Relaxed structures from a DFT study of P on Sb's site at the Ga core of the 30° Shockley partial in GaSb (F-43m)

They can include metastable forms and reference structures, such as a clean host or a free molecule. Learned potentials proposed many of the starting structures, and made any amorphous part.

The defect in the perfect supercell (Ga288PSb287), relaxed in r2SCAN:
576
Lattice="22.5373 -21.2484 0 22.5373 21.2484 0 0 0 17.3492" pbc="T T T"
Sb 22.537 -18.593 -0.001
Ga 25.042 -17.705 -0.001
Sb 17.53 -15.053 0
Sb 25.045 -15.05 -0.001
Ga 20.034 -14.166 0
Ga 27.549 -14.162 -0.002
Sb 12.522 -11.51 0
Sb 20.035 -11.509 0
Sb 27.549 -11.508 -0.001
Ga 15.026 -10.623 0
Ga 22.539 -10.624 0
Sb 15.027 -7.967 0
Sb 22.544 -7.968 0.001
Ga 10.016 -7.082 0
Ga 17.532 -7.081 0
Ga 25.049 -7.084 0
Sb 10.016 -4.426 0
Sb 17.53 -4.424 0
Sb 25.045 -4.428 -0.001
Sb 40.057 -4.431 -0.001
Ga 5.007 -3.54 -0.001
Ga 12.521 -3.539 0
Ga 20.035 -3.54 0
Sb 5.008 -0.883 0
Sb 12.52 -0.882 0
Sb 20.034 -0.884 0
Sb 27.548 -0.889 -0.001
Sb 35.058 -0.889 -0.001
Sb 42.566 -0.889 -0.001
Ga -0.003 -0.001 -0.001
Ga 7.512 0.005 -0.001
Ga 15.023 0.007 0
Ga 22.538 0 0
Ga 30.054 -0.007 0
Ga 37.561 -0.005 -0.001
Sb 30.053 2.65 0.001
Sb 7.513 2.663 -0.001
Sb 15.022 2.664 -0.001
Sb 22.538 2.656 0
Sb 37.563 2.651 -0.001
Ga 17.528 3.545 -0.001
Ga 25.042 3.54 0
Ga 32.555 3.539 0
Ga 40.066 3.539 -0.001
Sb 10.017 6.209 -0.001
Sb 17.527 6.2 -0.001
Sb 25.041 6.196 0
Sb 32.555 6.196 0
Ga 20.032 7.084 0
Ga 27.547 7.079 0
Ga 35.059 7.082 0
Sb 20.03 9.739 -0.001
Sb 27.546 9.736 0
Ga 15.018 10.629 0.003
Ga 22.534 10.623 -0.001
Ga 30.049 10.623 0
Sb 22.53 13.28 -0.001
Sb 30.048 13.28 0
Ga 25.036 14.165 0
Sb 25.04 16.821 0
Sb 33.806 -7.968 2.113
Ga 28.843 -7.085 2.145
Ga 31.319 -3.583 2.145
Ga 21.286 -17.706 2.168
Sb 21.288 -15.05 2.168
Sb 28.798 -15.049 2.168
Ga 16.278 -14.167 2.168
Ga 23.793 -14.164 2.167
Sb 16.278 -11.51 2.169
Sb 23.795 -11.508 2.168
Sb 31.305 -11.505 2.164
Ga 11.269 -10.624 2.169
Ga 18.782 -10.623 2.169
Ga 26.3 -10.622 2.167
Sb 11.269 -7.968 2.17
Sb 18.785 -7.967 2.169
Sb 26.326 -7.968 2.155
Ga 13.774 -7.082 2.17
Ga 21.291 -7.082 2.169
Ga 36.307 -7.09 2.167
Sb 6.259 -4.426 2.168
Sb 13.773 -4.425 2.169
Sb 21.288 -4.426 2.169
Sb 28.805 -4.432 2.162
Sb 36.307 -4.432 2.164
Ga 8.763 -3.539 2.168
Ga 16.277 -3.538 2.169
Ga 23.793 -3.542 2.168
Ga 38.809 -3.544 2.169
Sb 1.249 -0.887 2.168
Sb 8.764 -0.882 2.168
Sb 16.276 -0.881 2.169
Sb 23.791 -0.886 2.168
Sb 31.313 -0.917 2.155
Sb 38.813 -0.888 2.168
Ga 3.753 0 2.168
Ga 11.268 0.006 2.168
Ga 18.782 0.002 2.169
Ga 26.296 -0.003 2.168
Ga 33.807 -0.006 2.167
Ga 41.317 -0.001 2.168
Sb 3.755 2.656 2.168
Sb 11.267 2.663 2.167
Sb 18.78 2.658 2.168
Sb 26.295 2.654 2.169
Sb 33.807 2.65 2.168
Sb 41.319 2.655 2.168
Ga 6.259 3.544 2.168
Ga 21.285 3.542 2.169
Ga 28.8 3.536 2.169
Ga 36.31 3.537 2.168
Ga 13.766 3.564 2.16
Sb 13.761 6.226 2.152
Sb 21.284 6.197 2.168
Sb 28.799 6.193 2.169
Sb 36.311 6.194 2.168
Ga 8.764 7.089 2.169
Ga 16.273 7.087 2.166
Ga 23.789 7.082 2.169
Ga 31.302 7.081 2.169
Sb 16.273 9.741 2.167
Sb 23.788 9.738 2.168
Sb 31.302 9.738 2.169
Ga 11.274 10.63 2.167
Ga 18.776 10.627 2.166
Ga 26.293 10.622 2.169
Sb 18.751 13.281 2.153
Sb 26.29 13.278 2.168
Ga 21.263 14.164 2.16
Ga 28.795 14.166 2.169
Sb 21.279 16.82 2.167
Ga 23.784 17.705 2.167
Sb 22.537 -18.593 4.337
Ga 25.041 -17.706 4.337
Sb 17.531 -15.051 4.337
Sb 25.042 -15.051 4.337
Ga 20.036 -14.164 4.337
Ga 27.546 -14.165 4.337
Sb 12.522 -11.511 4.337
Sb 20.037 -11.508 4.337
Sb 27.549 -11.51 4.337
Ga 15.026 -10.624 4.338
Ga 22.542 -10.623 4.336
Ga 30.053 -10.627 4.335
Sb 15.028 -7.967 4.338
Sb 22.554 -7.968 4.333
Sb 30.057 -7.971 4.334
Ga 10.014 -7.082 4.338
Ga 17.534 -7.08 4.339
Ga 25.064 -7.085 4.327
Ga 32.559 -7.086 4.309
Sb 10.016 -4.425 4.337
Sb 17.53 -4.423 4.339
Sb 25.049 -4.429 4.335
Sb 32.56 -4.433 4.334
Sb 40.063 -4.428 4.336
Ga 5.005 -3.541 4.337
Ga 12.52 -3.538 4.337
Ga 20.036 -3.541 4.338
Ga 27.553 -3.547 4.334
Ga 35.062 -3.544 4.334
Sb 5.006 -0.885 4.337
Sb 12.519 -0.881 4.337
Sb 20.034 -0.884 4.338
Sb 27.551 -0.891 4.334
Sb 35.06 -0.888 4.336
Sb 42.569 -0.886 4.337
Ga -0.002 0 4.337
Ga 7.51 0.002 4.337
Ga 15.021 0.011 4.334
Ga 22.539 -0.001 4.338
Ga 30.06 -0.021 4.327
Ga 37.563 -0.001 4.337
Sb 30.056 2.64 4.332
Sb 7.511 2.658 4.337
Sb 15.019 2.67 4.331
Sb 22.538 2.656 4.338
Sb 37.563 2.655 4.337
Ga 10.015 3.545 4.337
Ga 17.527 3.545 4.336
Ga 25.043 3.539 4.338
Ga 32.556 3.537 4.337
Ga 40.068 3.541 4.337
Sb 10.015 6.201 4.337
Sb 17.525 6.2 4.335
Sb 25.041 6.196 4.338
Sb 32.555 6.194 4.337
Ga 12.518 7.089 4.336
Ga 20.03 7.085 4.335
Ga 27.547 7.078 4.339
Ga 35.059 7.081 4.337
Sb 12.519 9.744 4.337
Sb 20.029 9.741 4.335
Sb 27.545 9.735 4.338
Ga 15.024 10.625 4.337
Ga 22.534 10.624 4.336
Ga 30.049 10.624 4.338
Sb 15.02 13.28 4.337
Sb 22.523 13.28 4.331
Sb 30.046 13.28 4.338
Ga 17.523 14.165 4.336
Ga 25.03 14.164 4.334
Sb 25.037 16.82 4.336
Ga 20.03 17.706 4.337
Ga 21.285 -17.707 6.506
Sb 21.287 -15.05 6.506
Sb 28.798 -15.05 6.506
Ga 16.279 -14.165 6.506
Ga 23.791 -14.165 6.506
Sb 16.28 -11.509 6.506
Sb 23.793 -11.509 6.506
Sb 31.302 -11.509 6.506
Ga 11.268 -10.625 6.506
Ga 18.785 -10.622 6.506
Ga 26.298 -10.625 6.506
Ga 33.805 -10.62 6.506
Sb 11.268 -7.968 6.506
Sb 18.793 -7.966 6.506
Sb 26.303 -7.969 6.506
Sb 33.803 -7.966 6.506
Ga 13.773 -7.081 6.506
Ga 21.302 -7.083 6.506
Ga 28.807 -7.084 6.506
Ga 36.306 -7.083 6.506
Sb 6.257 -4.427 6.506
Sb 13.773 -4.424 6.506
Sb 21.291 -4.427 6.506
Sb 28.802 -4.43 6.506
Sb 36.31 -4.428 6.506
Ga 8.762 -3.54 6.506
Ga 16.276 -3.533 6.506
Ga 23.797 -3.545 6.506
Ga 31.307 -3.55 6.506
Ga 38.813 -3.542 6.506
Sb 1.25 -0.886 6.506
Sb 8.762 -0.884 6.506
Sb 16.273 -0.875 6.506
Sb 23.794 -0.888 6.506
Sb 31.307 -0.894 6.506
Sb 38.814 -0.886 6.506
Ga 3.754 0 6.506
Ga 11.266 0.003 6.506
Ga 18.78 0.003 6.506
Ga 26.3 -0.005 6.505
Ga 33.809 -0.004 6.506
Ga 41.318 0 6.506
Sb 3.755 2.656 6.506
Sb 11.267 2.659 6.506
Sb 18.778 2.659 6.506
Sb 26.297 2.651 6.506
Sb 33.808 2.653 6.506
Sb 41.319 2.656 6.506
Ga 6.259 3.543 6.506
Ga 13.77 3.547 6.506
Ga 21.283 3.543 6.506
Ga 28.805 3.525 6.506
Ga 36.312 3.54 6.506
Sb 13.77 6.202 6.506
Sb 21.281 6.199 6.506
Sb 28.801 6.185 6.506
Sb 36.312 6.196 6.506
Ga 8.764 7.084 6.506
Ga 16.275 7.084 6.506
Ga 23.787 7.083 6.506
Ga 31.302 7.08 6.506
Sb 16.275 9.739 6.506
Sb 23.786 9.739 6.506
Sb 31.301 9.737 6.506
Ga 18.779 10.625 6.506
Ga 26.291 10.623 6.506
Sb 18.776 13.28 6.506
Sb 26.283 13.28 6.506
Ga 21.279 14.165 6.506
Ga 28.789 14.165 6.506
Sb 21.282 16.821 6.506
Ga 23.786 17.706 6.506
Sb 22.537 -18.593 8.675
Ga 25.041 -17.706 8.675
Sb 17.531 -15.051 8.675
Sb 25.042 -15.051 8.675
Ga 20.036 -14.164 8.675
Ga 27.546 -14.165 8.675
Sb 12.522 -11.511 8.674
Sb 20.037 -11.508 8.675
Sb 27.549 -11.51 8.675
Ga 15.026 -10.624 8.674
Ga 22.542 -10.623 8.675
Ga 30.053 -10.627 8.677
Sb 15.028 -7.967 8.674
Sb 22.554 -7.968 8.679
Sb 30.057 -7.971 8.678
Ga 10.014 -7.082 8.674
Ga 17.534 -7.08 8.672
Ga 25.064 -7.085 8.684
Ga 32.559 -7.086 8.702
Sb 10.016 -4.425 8.675
Sb 17.53 -4.423 8.673
Sb 25.049 -4.429 8.677
Sb 32.56 -4.433 8.678
Sb 40.063 -4.428 8.675
Ga 5.005 -3.541 8.675
Ga 12.52 -3.538 8.675
Ga 20.036 -3.541 8.674
Ga 27.553 -3.547 8.677
Ga 35.062 -3.544 8.677
Sb 5.006 -0.885 8.675
Sb 12.519 -0.881 8.675
Sb 20.034 -0.884 8.674
Sb 27.551 -0.891 8.677
Sb 35.06 -0.888 8.675
Sb 42.569 -0.886 8.675
Ga -0.002 0 8.675
Ga 7.51 0.002 8.675
Ga 15.021 0.011 8.678
Ga 22.539 -0.001 8.673
Ga 30.06 -0.021 8.684
Ga 37.563 -0.001 8.675
Sb 30.056 2.64 8.679
Sb 7.511 2.658 8.675
Sb 15.019 2.67 8.681
Sb 22.538 2.655 8.673
Sb 37.564 2.655 8.675
Ga 10.015 3.545 8.675
Ga 17.527 3.545 8.675
Ga 25.043 3.539 8.673
Ga 32.556 3.537 8.675
Ga 40.068 3.541 8.675
Sb 10.015 6.201 8.675
Sb 17.525 6.2 8.676
Sb 25.041 6.196 8.673
Sb 32.555 6.194 8.675
Ga 12.518 7.089 8.676
Ga 20.029 7.085 8.676
Ga 27.547 7.078 8.672
Ga 35.059 7.081 8.675
Sb 12.519 9.743 8.674
Sb 20.029 9.741 8.676
Sb 27.545 9.735 8.673
Ga 15.024 10.625 8.674
Ga 22.534 10.624 8.675
Ga 30.048 10.624 8.674
Sb 15.02 13.28 8.674
Sb 22.523 13.28 8.681
Sb 30.046 13.28 8.674
Ga 17.523 14.165 8.675
Ga 25.031 14.164 8.678
Sb 25.037 16.821 8.675
Ga 20.03 17.706 8.675
Ga 21.286 -17.706 10.844
Sb 21.288 -15.05 10.844
Sb 28.798 -15.049 10.844
Ga 16.278 -14.167 10.843
Ga 23.793 -14.164 10.844
Sb 16.278 -11.51 10.843
Sb 23.795 -11.508 10.844
Sb 31.305 -11.504 10.848
Ga 11.269 -10.624 10.843
Ga 18.782 -10.623 10.843
Ga 26.3 -10.623 10.845
Sb 11.269 -7.968 10.842
Sb 18.785 -7.967 10.842
Ga 13.774 -7.082 10.842
Ga 21.291 -7.082 10.843
Ga 36.307 -7.09 10.844
Sb 6.259 -4.426 10.844
Sb 13.773 -4.425 10.843
Sb 21.288 -4.426 10.843
Sb 28.805 -4.432 10.849
Sb 36.307 -4.432 10.848
Ga 8.763 -3.538 10.844
Ga 16.277 -3.538 10.843
Ga 23.793 -3.542 10.844
Ga 38.809 -3.544 10.843
Sb 1.249 -0.887 10.844
Sb 8.764 -0.882 10.844
Sb 16.276 -0.881 10.843
Sb 23.791 -0.886 10.843
Sb 38.813 -0.888 10.844
Ga 3.754 0 10.844
Ga 11.268 0.006 10.844
Ga 18.782 0.002 10.843
Ga 26.296 -0.003 10.843
Ga 33.807 -0.006 10.845
Ga 41.317 -0.001 10.843
Sb 3.756 2.656 10.844
Sb 11.267 2.663 10.845
Sb 18.78 2.658 10.843
Sb 26.295 2.654 10.843
Sb 33.807 2.651 10.844
Sb 41.319 2.655 10.844
Ga 6.26 3.544 10.843
Ga 21.285 3.541 10.842
Ga 28.8 3.536 10.842
Ga 36.311 3.537 10.844
Sb 21.284 6.197 10.843
Sb 28.799 6.193 10.842
Sb 36.311 6.194 10.844
Ga 8.764 7.089 10.843
Ga 16.273 7.087 10.845
Ga 23.789 7.082 10.842
Ga 31.302 7.081 10.843
Sb 16.273 9.741 10.844
Sb 23.788 9.738 10.843
Sb 31.302 9.738 10.843
Ga 11.274 10.63 10.844
Ga 18.776 10.626 10.845
Ga 26.293 10.622 10.843
Sb 26.29 13.278 10.843
Ga 28.795 14.166 10.843
Sb 21.279 16.82 10.845
Ga 23.784 17.705 10.844
Sb 26.326 -7.968 10.856
Sb 33.806 -7.968 10.898
Ga 28.843 -7.085 10.866
Ga 31.319 -3.583 10.866
Sb 31.313 -0.916 10.856
Ga 13.766 3.564 10.851
Sb 13.761 6.226 10.859
Sb 18.751 13.281 10.859
Ga 21.262 14.164 10.851
Sb 22.537 -18.593 13.013
Ga 25.041 -17.706 13.013
Sb 17.53 -15.053 13.012
Sb 25.045 -15.05 13.013
Ga 20.034 -14.166 13.012
Ga 27.549 -14.162 13.013
Sb 12.522 -11.51 13.012
Sb 20.035 -11.509 13.012
Sb 27.549 -11.508 13.013
Ga 15.026 -10.624 13.012
Ga 22.539 -10.624 13.012
Ga 30.051 -10.62 13.018
Sb 15.027 -7.967 13.012
Sb 22.544 -7.968 13.011
Sb 30.108 -7.97 13.045
Ga 10.016 -7.082 13.011
Ga 17.532 -7.081 13.012
Ga 25.049 -7.084 13.012
Sb 32.575 -4.481 13.045
Sb 10.016 -4.426 13.012
Sb 17.53 -4.424 13.012
Sb 25.045 -4.428 13.012
Sb 40.057 -4.431 13.013
Ga 5.007 -3.54 13.012
Ga 12.52 -3.539 13.012
Ga 20.035 -3.54 13.012
Ga 27.55 -3.544 13.015
Ga 35.055 -3.544 13.018
Sb 5.008 -0.883 13.012
Sb 12.52 -0.882 13.012
Sb 20.034 -0.884 13.012
Sb 27.548 -0.889 13.012
Sb 35.058 -0.889 13.013
Sb 42.566 -0.889 13.013
Ga 7.512 0.005 13.013
Ga 15.023 0.007 13.011
Ga 22.539 0 13.011
Ga 30.054 -0.007 13.011
Ga 37.561 -0.005 13.013
Sb 30.053 2.65 13.011
Sb 7.513 2.663 13.013
Sb 15.022 2.664 13.012
Sb 22.538 2.656 13.011
Sb 37.563 2.651 13.013
Ga 17.528 3.545 13.012
Ga 25.042 3.54 13.011
Ga 32.555 3.539 13.012
Ga 40.066 3.539 13.012
Ga 10.017 3.55 13.014
Sb 10.017 6.209 13.013
Sb 17.527 6.2 13.012
Sb 25.041 6.196 13.011
Sb 32.555 6.196 13.011
Ga 12.507 7.126 13.034
Ga 20.032 7.084 13.011
Ga 27.547 7.079 13.011
Ga 35.059 7.082 13.012
Sb 20.03 9.739 13.012
Sb 27.545 9.736 13.012
Sb 12.502 9.796 13.042
Ga 15.019 10.629 13.008
Ga 22.534 10.623 13.012
Ga 30.049 10.623 13.012
Sb 14.966 13.279 13.042
Sb 22.53 13.28 13.012
Sb 30.048 13.28 13.012
Ga 17.485 14.165 13.034
Ga 25.036 14.165 13.012
Sb 25.04 16.821 13.012
Ga 20.026 17.704 13.014
Ga 22.534 21.247 13.013
Ga 32.659 -7.156 13.187
Ga 21.279 -17.714 15.18
Sb 21.284 -15.056 15.18
Sb 28.818 -15.024 15.18
Ga 16.278 -14.165 15.18
Ga 23.788 -14.168 15.18
Sb 16.279 -11.509 15.18
Sb 23.79 -11.511 15.18
Sb 31.34 -11.453 15.181
Ga 11.269 -10.624 15.18
Ga 18.783 -10.623 15.18
Ga 26.294 -10.625 15.18
Ga 33.807 -10.402 15.18
Sb 11.269 -7.968 15.18
Sb 18.785 -7.966 15.18
Sb 26.299 -7.969 15.18
P 33.806 -7.967 15.18
Ga 36.103 -7.156 15.179
Ga 13.774 -7.081 15.18
Ga 21.291 -7.082 15.18
Ga 28.804 -7.09 15.18
Sb 36.271 -4.48 15.18
Sb 6.259 -4.426 15.18
Sb 13.773 -4.425 15.18
Sb 21.287 -4.426 15.18
Sb 28.805 -4.432 15.18
Ga 38.785 -3.58 15.18
Ga 8.764 -3.54 15.18
Ga 16.277 -3.537 15.18
Ga 23.792 -3.542 15.18
Ga 31.31 -3.545 15.18
Sb 1.254 -0.882 15.18
Sb 8.764 -0.883 15.18
Sb 16.276 -0.88 15.18
Sb 23.791 -0.886 15.18
Sb 31.305 -0.89 15.18
Sb 38.797 -0.914 15.18
Ga 3.759 0.008 15.18
Ga 11.268 0.004 15.18
Ga 18.781 0.002 15.18
Ga 26.296 -0.002 15.18
Ga 33.807 -0.001 15.18
Ga 41.303 -0.017 15.181
Sb 41.312 2.644 15.18
Sb 3.764 2.667 15.18
Sb 11.268 2.661 15.18
Sb 18.781 2.658 15.18
Sb 26.295 2.654 15.18
Sb 33.807 2.654 15.18
Ga 21.285 3.542 15.18
Ga 28.8 3.536 15.18
Ga 36.311 3.54 15.181
Ga 6.27 3.562 15.18
Ga 13.77 3.551 15.18
Sb 13.771 6.21 15.181
Sb 21.284 6.198 15.18
Sb 28.799 6.193 15.18
Sb 36.311 6.196 15.18
Ga 8.79 7.126 15.18
Ga 16.276 7.09 15.18
Ga 23.789 7.082 15.18
Ga 31.302 7.081 15.18
Sb 16.27 9.744 15.18
Sb 23.788 9.738 15.18
Sb 31.302 9.738 15.18
Ga 18.775 10.623 15.18
Ga 26.293 10.622 15.18
Sb 18.77 13.279 15.181
Sb 26.29 13.279 15.18
Ga 21.277 14.166 15.18
Ga 28.795 14.165 15.18
Sb 21.283 16.822 15.18
Ga 23.788 17.709 15.181
Ga 32.659 -7.156 17.174
Ga 30.051 -10.62 17.343
Sb 30.109 -7.97 17.315
Sb 32.575 -4.481 17.315
Ga 27.55 -3.545 17.345
Ga 35.055 -3.544 17.343
Ga 10.017 3.55 17.347
Ga 12.507 7.127 17.327
Sb 12.502 9.796 17.318
Sb 14.965 13.28 17.318
Ga 17.485 14.164 17.327
Ga 20.026 17.704 17.347
